Relaxed structures from a DFT study of N on C's site at the C core of the Frank partial of vacancy type in SiC (P63mc)

They can include metastable forms and reference structures, such as a clean host or a free molecule. Learned potentials proposed many of the starting structures, and made any amorphous part.

The defect in the dipole's cell (C359NSi360, charge +1), relaxed in r2SCAN:
720
Lattice="15.9459 -19.0004 0.0069 16.0182 19.0004 0.1043 0 0 12.3107" pbc="T T T"
C 15.935 -9.073 0.031
Si 19.474 -8.436 0.049
C 14.197 -6.485 0.05
C 21.253 -9 0.052
C 19.483 -6.548 0.072
Si 15.985 -5.932 0.069
Si 21.238 -5.867 0.075
C 16.033 -4.06 0.105
C 21.255 -4.001 0.095
C 10.711 -3.701 0.067
Si 17.799 -3.439 0.111
Si 12.554 -3.34 0.106
C 8.986 2.858 0.124
Si 21.248 3.992 0.147
C 10.69 5.594 0.113
Si 7.115 5.743 0.066
C 16.008 5.927 0.123
C 21.274 5.853 0.107
Si 12.458 6.373 0.12
Si 17.77 6.572 0.116
C 7.127 7.648 0.064
C 12.468 8.249 0.097
C 17.767 8.464 0.091
Si 10.66 8.68 0.087
Si 15.99 9.078 0.091
C 10.663 10.559 0.065
C 17.875 -1.565 0.15
C 12.696 -1.513 0.188
Si 10.988 -0.879 0.239
Si 16.137 -0.938 0.162
Si 21.361 -0.914 0.152
C 16.116 0.928 0.187
Si 14.383 1.548 0.206
Si 19.54 1.551 0.223
C 14.288 3.405 0.159
C 19.491 3.422 0.157
Si 10.727 3.74 0.154
Si 16.032 4.056 0.152
C 11.039 0.912 0.276
C 21.276 0.916 0.305
Si 9.216 1.021 0.406
Si 6.348 0.238 1.227
C 4.491 -0.354 1.344
C 25.256 0.462 1.346
C 7.999 -3.313 1.407
C 2.628 -2.899 1.443
Si 4.455 -2.304 1.418
Si 0.785 0.325 1.424
C 16.781 -16.752 1.468
C 18.616 -14.2 1.52
C 13.231 -14.035 1.5
Si 15.029 -13.487 1.513
Si 20.403 -13.518 1.548
C 15.041 -11.568 1.543
C 9.729 -11.094 1.518
Si 13.285 -10.821 1.536
C 7.944 -8.382 1.501
Si 11.514 -8.145 1.538
C 6.165 -5.67 1.476
Si 7.969 -5.223 1.463
Si 24.229 -1.104 1.539
C 30.891 -0.305 1.536
Si 27.184 0.533 1.478
C 6.347 2.286 1.48
Si 2.66 2.879 1.469
C 20.401 -11.59 1.574
Si 18.606 -10.997 1.562
C 18.599 -9.097 1.581
C 13.266 -8.927 1.555
C 23.925 -8.752 1.601
Si 16.83 -8.458 1.577
Si 22.119 -8.308 1.596
C 16.846 -6.568 1.604
C 22.119 -6.44 1.611
C 11.521 -6.261 1.556
Si 18.612 -5.939 1.614
Si 13.342 -5.834 1.592
Si 23.866 -5.713 1.601
C 18.648 -4.065 1.643
C 13.401 -3.983 1.639
C 23.845 -3.892 1.598
Si 20.399 -3.406 1.643
Si 9.817 -3.014 1.612
Si 25.498 -2.978 1.593
C 29.109 -2.934 1.566
C 27.363 2.523 1.562
Si 29.185 3.028 1.575
Si 8.032 3.307 1.636
Si 23.876 3.803 1.577
C 8.028 5.214 1.618
C 23.931 5.65 1.588
Si 25.752 6.006 1.601
Si 9.777 6.092 1.647
Si 20.414 6.51 1.643
C 9.798 7.974 1.627
Si 7.982 8.37 1.606
C 15.122 8.421 1.635
C 20.416 8.393 1.621
Si 23.993 8.726 1.608
Si 13.329 8.94 1.631
Si 18.654 9.079 1.625
C 13.318 10.839 1.608
C 18.641 10.978 1.606
Si 11.51 11.296 1.602
Si 22.201 11.418 1.602
Si 16.857 11.634 1.604
C 11.496 13.211 1.589
C 16.841 13.556 1.582
Si 13.216 14.088 1.581
Si 18.637 14.175 1.576
Si 14.97 16.755 1.554
Si 15.187 -3.421 1.65
C 15.28 -1.555 1.698
C 20.492 -1.544 1.684
Si 13.556 -0.92 1.727
Si 18.734 -0.938 1.694
C 18.692 0.927 1.749
Si 16.956 1.561 1.73
C 11.677 3.315 1.701
C 16.892 3.437 1.695
C 22.091 3.361 1.69
Si 13.409 3.989 1.696
Si 18.64 4.056 1.691
C 13.371 5.837 1.663
C 18.638 5.932 1.658
Si 15.125 6.536 1.659
C 9.953 -1.18 1.798
C 13.564 0.922 1.754
Si 11.829 1.504 1.802
Si 22.166 1.516 1.883
C 8.767 -0.07 2.043
C 7.284 -0.556 2.607
Si 24.477 1.277 2.833
Si 7.178 -2.509 2.9
Si 3.561 0.307 2.918
C 14.039 -16.69 3.004
Si 15.87 -16.096 3.013
C 15.912 -14.171 3.047
Si 12.38 -13.295 3.044
Si 8.846 -7.847 3.04
C 8.833 -5.945 3.019
Si 5.311 -4.946 3.007
C 5.345 -3 2.967
C 1.717 -0.323 2.953
C 28.058 -0.269 3.04
C 3.584 2.238 3
Si 5.399 2.91 3.028
Si 17.71 -13.555 3.062
C 17.716 -11.637 3.094
C 12.382 -11.381 3.07
Si 15.941 -10.969 3.087
Si 21.263 -10.887 3.122
Si 10.636 -10.566 3.06
C 15.936 -9.073 3.109
C 21.253 -8.999 3.13
C 10.6 -8.673 3.071
Si 14.179 -8.366 3.101
Si 19.474 -8.436 3.127
Si 24.798 -8.044 3.141
C 14.197 -6.487 3.128
C 19.482 -6.548 3.15
C 24.8 -6.173 3.139
Si 15.985 -5.932 3.146
Si 10.662 -5.572 3.095
Si 26.521 -5.27 3.135
C 10.711 -3.706 3.145
Si 22.993 -3.317 3.137
C 26.494 -3.34 3.128
Si 28.157 -2.333 3.1
C 23.156 -1.421 3.111
Si 29.958 0.357 3.072
C 24.696 3.095 3.095
Si 26.542 3.328 3.111
C 5.382 4.87 3.08
C 26.599 5.251 3.135
Si 7.115 5.745 3.145
Si 23.073 6.332 3.139
C 7.127 7.65 3.143
C 23.075 8.208 3.146
C 10.663 10.558 3.143
C 21.303 10.85 3.143
C 15.973 10.981 3.147
Si 14.174 11.552 3.142
Si 19.537 11.588 3.141
C 14.147 13.493 3.122
C 19.528 13.509 3.119
Si 15.927 14.188 3.118
C 15.902 16.118 3.095
Si 17.725 16.751 3.084
Si 21.238 -5.868 3.153
C 16.033 -4.06 3.183
C 21.255 -4.001 3.173
Si 17.798 -3.439 3.188
Si 12.552 -3.339 3.182
C 17.875 -1.566 3.228
Si 16.138 -0.938 3.239
Si 21.36 -0.914 3.229
C 8.987 2.86 3.198
C 14.291 3.406 3.24
C 19.49 3.422 3.234
Si 10.731 3.743 3.231
Si 21.247 3.992 3.225
Si 16.032 4.056 3.231
C 10.689 5.598 3.194
C 16.009 5.928 3.201
C 21.274 5.853 3.184
Si 12.458 6.373 3.197
Si 17.77 6.572 3.193
C 12.468 8.249 3.175
C 17.767 8.464 3.169
Si 10.66 8.678 3.165
Si 21.32 8.959 3.156
Si 15.991 9.079 3.169
C 12.694 -1.513 3.265
Si 10.984 -0.875 3.311
C 16.123 0.928 3.27
Si 14.39 1.549 3.284
Si 19.537 1.551 3.3
C 11.042 0.914 3.369
C 21.273 0.916 3.382
Si 9.221 1.021 3.474
Si 6.349 0.235 4.302
C 4.492 -0.355 4.422
C 25.256 0.462 4.424
C 16.781 -16.752 4.547
Si 7.969 -5.223 4.539
C 7.999 -3.313 4.484
C 2.627 -2.9 4.521
Si 4.454 -2.305 4.495
Si 0.786 0.325 4.502
Si 2.66 2.879 4.547
C 18.616 -14.2 4.598
C 13.231 -14.035 4.578
Si 15.029 -13.487 4.59
Si 20.403 -13.518 4.626
C 15.041 -11.568 4.62
C 9.729 -11.094 4.596
Si 18.606 -10.997 4.64
Si 13.285 -10.821 4.614
C 13.266 -8.927 4.633
C 7.944 -8.382 4.579
Si 11.514 -8.146 4.616
C 11.521 -6.261 4.634
C 6.165 -5.671 4.553
C 29.109 -2.934 4.644
Si 24.229 -1.104 4.617
C 30.891 -0.305 4.614
Si 27.184 0.533 4.556
C 6.347 2.285 4.558
C 27.363 2.523 4.64
Si 14.97 16.755 4.631
C 20.401 -11.59 4.652
C 18.599 -9.097 4.659
C 23.925 -8.752 4.679
Si 16.83 -8.458 4.655
Si 22.119 -8.308 4.674
C 16.846 -6.568 4.682
C 22.119 -6.44 4.688
Si 18.612 -5.939 4.692
Si 13.342 -5.834 4.669
Si 23.866 -5.713 4.679
C 18.648 -4.065 4.721
C 13.401 -3.983 4.716
C 23.845 -3.892 4.676
Si 15.187 -3.421 4.727
Si 20.399 -3.406 4.72
Si 9.817 -3.014 4.686
Si 25.498 -2.978 4.67
Si 29.185 3.028 4.652
Si 8.033 3.306 4.708
Si 23.876 3.803 4.655
C 8.028 5.213 4.697
C 23.931 5.65 4.666
C 13.371 5.837 4.741
C 18.639 5.932 4.736
Si 25.752 6.006 4.679
Si 9.776 6.092 4.725
Si 15.126 6.536 4.736
Si 20.414 6.51 4.721
C 9.798 7.974 4.707
Si 7.982 8.37 4.684
C 15.122 8.421 4.712
C 20.416 8.393 4.699
Si 23.993 8.727 4.686
Si 13.329 8.94 4.709
Si 18.654 9.079 4.703
C 13.318 10.839 4.686
C 18.641 10.978 4.684
Si 11.51 11.296 4.679
Si 22.201 11.418 4.679
Si 16.857 11.634 4.681
C 11.496 13.211 4.667
C 16.841 13.556 4.66
Si 13.216 14.087 4.658
Si 18.637 14.175 4.653
C 15.281 -1.555 4.776
C 20.492 -1.544 4.762
Si 13.557 -0.92 4.799
Si 18.734 -0.938 4.772
C 13.566 0.922 4.835
C 18.693 0.927 4.83
Si 16.957 1.561 4.81
C 11.678 3.315 4.785
C 16.892 3.437 4.774
C 22.091 3.361 4.768
Si 13.41 3.989 4.774
Si 18.641 4.056 4.769
C 9.952 -1.18 4.88
Si 11.831 1.505 4.882
Si 22.166 1.516 4.959
C 8.768 -0.07 5.121
C 7.284 -0.553 5.689
Si 24.478 1.277 5.91
C 5.347 -3 6.045
Si 7.179 -2.507 5.976
C 1.718 -0.323 6.032
Si 3.563 0.307 5.995
C 14.039 -16.69 6.082
Si 15.87 -16.096 6.091
C 15.911 -14.171 6.124
Si 17.71 -13.555 6.14
Si 12.38 -13.295 6.121
C 12.382 -11.381 6.148
Si 10.636 -10.566 6.138
C 10.6 -8.673 6.149
Si 8.847 -7.846 6.118
C 8.834 -5.943 6.096
Si 5.312 -4.945 6.084
C 28.058 -0.269 6.117
Si 29.958 0.357 6.15
C 3.586 2.238 6.078
Si 5.4 2.91 6.104
C 17.716 -11.637 6.171
Si 15.941 -10.969 6.165
Si 21.263 -10.887 6.2
C 15.936 -9.073 6.187
C 21.253 -9 6.208
Si 14.179 -8.365 6.179
Si 19.474 -8.436 6.204
Si 24.798 -8.043 6.219
C 14.197 -6.486 6.206
C 19.483 -6.548 6.228
C 24.8 -6.173 6.216
Si 15.985 -5.932 6.224
Si 21.238 -5.867 6.23
Si 10.662 -5.571 6.173
Si 26.521 -5.27 6.212
C 10.712 -3.703 6.223
Si 22.993 -3.318 6.214
C 26.494 -3.34 6.206
Si 28.157 -2.333 6.178
C 23.156 -1.421 6.188
C 24.696 3.095 6.172
Si 26.542 3.328 6.189
C 5.382 4.869 6.158
C 26.599 5.251 6.213
Si 7.115 5.741 6.223
Si 23.073 6.333 6.217
C 7.127 7.647 6.222
C 23.075 8.208 6.224
C 17.767 8.464 6.247
Si 10.659 8.679 6.242
Si 21.32 8.959 6.234
Si 15.991 9.078 6.246
C 10.663 10.559 6.221
C 21.304 10.851 6.221
C 15.973 10.981 6.225
Si 14.174 11.552 6.22
Si 19.537 11.588 6.219
C 14.147 13.493 6.2
C 19.529 13.509 6.197
Si 15.928 14.188 6.195
C 15.903 16.118 6.173
Si 17.726 16.752 6.161
C 16.033 -4.06 6.261
C 21.255 -4.001 6.25
Si 17.799 -3.439 6.266
Si 12.554 -3.34 6.257
C 17.875 -1.565 6.307
C 12.697 -1.513 6.341
Si 16.137 -0.938 6.316
Si 21.361 -0.914 6.307
C 8.989 2.859 6.274
C 14.29 3.406 6.32
C 19.491 3.422 6.312
Si 10.729 3.741 6.308
Si 21.248 3.992 6.302
Si 16.033 4.056 6.309
C 10.69 5.596 6.275
C 16.008 5.928 6.279
C 21.274 5.853 6.262
Si 12.458 6.373 6.274
Si 17.77 6.572 6.271
C 12.468 8.249 6.253
Si 10.989 -0.88 6.381
C 16.12 0.928 6.353
Si 14.388 1.549 6.361
Si 19.54 1.551 6.378
C 11.042 0.909 6.461
C 21.276 0.916 6.459
Si 9.221 1.024 6.545
Si 6.35 0.238 7.38
C 4.496 -0.355 7.501
C 25.257 0.462 7.502
C 16.781 -16.752 7.624
C 6.167 -5.667 7.631
Si 7.972 -5.22 7.617
C 8.004 -3.305 7.563
C 2.629 -2.899 7.599
Si 4.456 -2.304 7.572
Si 0.786 0.325 7.579
Si 27.184 0.533 7.634
C 6.351 2.286 7.637
Si 2.66 2.88 7.624
C 18.615 -14.2 7.675
C 13.231 -14.035 7.655
Si 15.029 -13.487 7.668
Si 20.402 -13.518 7.703
C 15.04 -11.568 7.698
C 20.4 -11.59 7.73
C 9.729 -11.094 7.673
Si 18.606 -10.997 7.717
Si 13.285 -10.821 7.691
C 18.599 -9.097 7.737
C 13.265 -8.927 7.71
Si 16.83 -8.458 7.733
C 7.945 -8.381 7.657
Si 11.514 -8.145 7.694
C 11.521 -6.26 7.712
Si 13.342 -5.832 7.748
Si 25.498 -2.978 7.748
C 29.109 -2.933 7.721
Si 24.23 -1.104 7.695
C 30.891 -0.305 7.692
C 27.363 2.523 7.717
Si 29.185 3.028 7.73
Si 23.876 3.803 7.733
C 23.931 5.65 7.744
C 11.496 13.212 7.745
C 16.841 13.557 7.738
Si 13.216 14.088 7.736
Si 18.638 14.175 7.731
Si 14.97 16.756 7.709
C 23.925 -8.751 7.757
Si 22.118 -8.308 7.752
C 16.846 -6.568 7.76
C 22.119 -6.44 7.766
Si 18.613 -5.939 7.77
Si 23.866 -5.713 7.756
C 18.649 -4.065 7.798
C 13.401 -3.978 7.795
C 23.845 -3.892 7.753
Si 15.189 -3.421 7.805
Si 20.4 -3.406 7.798
Si 9.822 -3.013 7.763
C 20.493 -1.544 7.839
Si 18.736 -0.938 7.849
Si 8.038 3.299 7.786
C 22.091 3.361 7.845
Si 18.643 4.057 7.846
C 8.03 5.206 7.779
C 13.367 5.834 7.819
C 18.639 5.932 7.814
Si 25.752 6.007 7.756
Si 9.774 6.096 7.801
Si 15.125 6.535 7.814
Si 20.414 6.511 7.799
C 9.796 7.976 7.784
Si 7.98 8.372 7.762
C 15.121 8.42 7.79
C 20.416 8.394 7.777
Si 23.993 8.727 7.764
Si 13.329 8.941 7.786
Si 18.654 9.079 7.781
C 13.318 10.839 7.763
C 18.641 10.978 7.762
Si 11.51 11.297 7.757
Si 22.202 11.419 7.757
Si 16.857 11.634 7.759
C 15.28 -1.555 7.855
Si 13.558 -0.925 7.874
C 13.556 0.918 7.925
C 18.696 0.927 7.907
Si 11.838 1.504 7.947
Si 16.962 1.562 7.887
C 11.673 3.301 7.876
C 16.895 3.437 7.851
Si 13.414 3.988 7.855
C 9.969 -1.171 7.962
Si 22.167 1.516 8.037
C 8.793 -0.065 8.2
C 7.296 -0.543 8.769
Si 24.478 1.277 8.988
C 5.35 -2.996 9.123
Si 7.184 -2.504 9.059
C 1.718 -0.323 9.109
Si 3.562 0.308 9.072
C 14.039 -16.69 9.159
Si 15.87 -16.096 9.168
C 15.911 -14.171 9.202
Si 17.709 -13.555 9.218
Si 12.38 -13.295 9.199
C 17.716 -11.637 9.249
C 12.382 -11.38 9.226
Si 15.941 -10.969 9.243
Si 10.636 -10.566 9.215
C 10.6 -8.672 9.226
Si 8.847 -7.846 9.195
C 8.836 -5.942 9.174
Si 5.314 -4.944 9.162
C 28.058 -0.268 9.195
Si 29.958 0.357 9.228
C 3.586 2.239 9.155
Si 5.399 2.912 9.182
C 24.696 3.095 9.25
C 5.381 4.87 9.235
Si 17.726 16.752 9.239
Si 21.263 -10.887 9.277
C 15.936 -9.073 9.264
C 21.253 -8.999 9.285
Si 14.179 -8.366 9.256
Si 19.474 -8.436 9.282
Si 24.798 -8.043 9.296
C 14.198 -6.486 9.283
C 19.483 -6.548 9.305
C 24.8 -6.173 9.294
Si 15.985 -5.932 9.302
Si 21.238 -5.867 9.308
Si 10.664 -5.571 9.251
Si 26.521 -5.269 9.29
C 16.034 -4.06 9.338
C 21.255 -4.001 9.328
C 10.713 -3.699 9.3
Si 17.8 -3.44 9.344
Si 12.553 -3.336 9.337
Si 22.993 -3.318 9.292
C 26.494 -3.34 9.284
Si 28.157 -2.333 9.255
C 23.157 -1.421 9.266
Si 26.542 3.328 9.267
C 26.599 5.251 9.291
C 10.686 5.604 9.35
Si 7.113 5.744 9.3
C 21.274 5.854 9.34
Si 23.073 6.333 9.295
Si 17.771 6.573 9.349
C 7.127 7.649 9.298
C 12.467 8.25 9.33
C 23.075 8.209 9.301
C 17.767 8.464 9.324
Si 10.659 8.68 9.32
Si 21.32 8.96 9.311
Si 15.99 9.078 9.324
C 10.663 10.559 9.298
C 21.304 10.852 9.299
C 15.973 10.981 9.302
Si 14.174 11.552 9.298
Si 19.538 11.589 9.296
C 14.147 13.493 9.278
C 19.53 13.511 9.274
Si 15.928 14.189 9.273
C 15.903 16.118 9.251
C 17.876 -1.566 9.384
C 12.689 -1.497 9.421
Si 16.139 -0.938 9.394
Si 21.361 -0.914 9.384
C 16.125 0.927 9.427
Si 14.398 1.55 9.44
C 9.013 2.84 9.361
C 14.296 3.405 9.396
C 19.492 3.422 9.39
Si 10.729 3.761 9.388
Si 21.249 3.992 9.38
Si 16.037 4.057 9.386
C 16.008 5.928 9.357
Si 12.458 6.376 9.353
Si 10.982 -0.901 9.465
N 11.04 0.886 9.527
C 21.276 0.916 9.538
Si 19.541 1.552 9.456
Si 9.2 1.011 9.636
Si 6.346 0.24 10.459
C 8.005 -3.308 10.642
C 4.493 -0.353 10.578
C 25.257 0.462 10.579
C 16.781 -16.752 10.701
C 13.231 -14.035 10.733
Si 15.029 -13.487 10.746
C 7.945 -8.381 10.734
C 6.167 -5.668 10.709
Si 7.972 -5.222 10.696
C 2.629 -2.899 10.676
Si 4.456 -2.303 10.65
Si 0.786 0.326 10.657
Si 27.184 0.533 10.711
C 6.352 2.288 10.712
Si 2.66 2.88 10.702
C 18.615 -14.2 10.753
Si 20.402 -13.518 10.781
C 15.04 -11.568 10.776
C 20.4 -11.59 10.807
C 9.729 -11.094 10.751
Si 18.606 -10.997 10.795
Si 13.285 -10.821 10.769
C 18.599 -9.097 10.814
C 13.265 -8.927 10.788
C 23.925 -8.751 10.834
Si 16.83 -8.458 10.81
Si 22.118 -8.308 10.829
Si 11.514 -8.145 10.771
C 16.846 -6.568 10.837
C 22.119 -6.44 10.844
C 11.521 -6.259 10.79
Si 18.613 -5.939 10.847
Si 13.342 -5.832 10.824
Si 23.866 -5.713 10.834
C 23.845 -3.892 10.831
Si 9.821 -3.014 10.843
Si 25.498 -2.978 10.825
C 29.109 -2.933 10.799
Si 24.23 -1.104 10.772
C 30.891 -0.305 10.769
C 27.363 2.523 10.795
Si 29.185 3.028 10.808
Si 23.876 3.803 10.81
C 8.029 5.209 10.849
C 23.931 5.65 10.821
Si 25.752 6.007 10.834
Si 7.98 8.372 10.839
Si 23.993 8.727 10.841
C 13.318 10.839 10.841
C 18.641 10.978 10.839
Si 11.51 11.297 10.835
Si 22.202 11.419 10.835
Si 16.857 11.634 10.837
C 11.496 13.212 10.822
C 16.841 13.557 10.815
Si 13.216 14.088 10.814
Si 18.638 14.176 10.809
Si 14.97 16.756 10.787
C 18.649 -4.065 10.876
C 13.4 -3.978 10.87
Si 15.189 -3.422 10.883
Si 20.4 -3.406 10.876
C 15.28 -1.555 10.93
C 20.493 -1.544 10.917
Si 18.736 -0.938 10.927
Si 8.037 3.304 10.871
C 11.669 3.294 10.921
C 16.895 3.437 10.929
C 22.091 3.361 10.923
Si 13.412 3.985 10.926
Si 18.643 4.057 10.924
C 13.366 5.832 10.895
C 18.639 5.932 10.891
Si 9.774 6.097 10.882
Si 15.125 6.534 10.892
Si 20.414 6.511 10.876
C 9.796 7.977 10.862
C 15.121 8.419 10.868
C 20.416 8.394 10.854
Si 13.329 8.941 10.865
Si 18.654 9.079 10.858
C 9.969 -1.163 11.02
Si 13.558 -0.926 10.963
C 13.548 0.917 10.973
C 18.696 0.927 10.985
Si 11.829 1.499 11.043
Si 16.961 1.562 10.965
Si 22.167 1.516 11.116
C 8.778 -0.062 11.272
C 7.29 -0.551 11.835
Si 7.181 -2.507 12.135
Si 24.478 1.277 12.065
C 14.039 -16.69 12.237
Si 15.87 -16.096 12.246
Si 5.313 -4.945 12.24
C 5.348 -2.997 12.2
C 1.717 -0.323 12.186
Si 3.561 0.309 12.151
C 3.585 2.239 12.232
C 15.911 -14.171 12.28
Si 17.71 -13.555 12.295
Si 12.38 -13.295 12.277
C 17.716 -11.637 12.327
C 12.382 -11.381 12.303
Si 15.941 -10.969 12.32
Si 10.636 -10.566 12.293
C 10.6 -8.673 12.303
Si 14.179 -8.365 12.334
Si 8.847 -7.847 12.273
C 8.834 -5.944 12.252
Si 10.662 -5.571 12.329
Si 28.157 -2.333 12.333
C 23.156 -1.421 12.344
C 28.057 -0.268 12.273
Si 29.958 0.357 12.305
Si 5.399 2.911 12.261
C 24.696 3.095 12.328
Si 26.542 3.328 12.344
C 5.382 4.87 12.313
C 15.903 16.118 12.328
Si 17.726 16.752 12.317
Si 21.263 -10.887 12.355
Si 24.798 -8.043 12.374
C 24.8 -6.173 12.372
Si 26.521 -5.27 12.368
Si 22.993 -3.318 12.37
C 26.494 -3.34 12.361
C 26.599 5.251 12.368
Si 23.073 6.333 12.372
C 23.075 8.208 12.378
Si 21.32 8.959 12.389
C 21.304 10.851 12.376
C 15.973 10.981 12.379
Si 14.174 11.552 12.376
Si 19.537 11.589 12.374
C 14.147 13.493 12.355
C 19.529 13.51 12.352
Si 15.928 14.189 12.351
